DFT results

| formula | space group | case | functional | result |
|---|---|---|---|---|
| TiVO4 | I-4m2 | (100) surface, 5.7 Å film | GGA-PBE | electronic DOS in a window of about ±0.2 eV centered on the Fermi energy 0.255 states/eV per atom; near-EF spin polarization 75.06 %; maximum local spin moment 0.849 μ_B |
| ordered Ge1.5Si1.5N4 | Pm | O substitutional on N (O(N)) (site 7 of 8), on 1 of 16 sublattice sites | GGA-PBE | energy of substitution 0.40 eV |
| Ga3Al2Sb5 | R3m | - | GGA-PBE | V/N 30.1 Å³ per atom |
| MnZnTe2 | P-4m2 | neutral Mn antisite on the Zn site (Mn(Zn)), 32-atom cell, μi = μi(pure element) | PET-OMat-S+D3(BJ) (machine-learned potential) | energy of formation 0.82 eV |